DFT (r2SCAN) predicts that the hafnium manganese cobalt boride Hf₂MnCo₅B₂ (space group #127) has a N(E_F) including spin-orbit coupling of 0.26 per eV per atom and a cohesive energy E_c including the spin-orbit interaction of 5.56 eV atom⁻¹.